First-principles data

Q: What does r2SCAN give for thallium metaphosphate in P21/c, No. 14?
A: The E_above_hull is 0.0 meV/atom, the cohesive energy per atom is 4.78 eV per atom, the calculated density is 5.74 g cm⁻³ and the formation enthalpy with spin-orbit coupling is -1.947 eV per atom.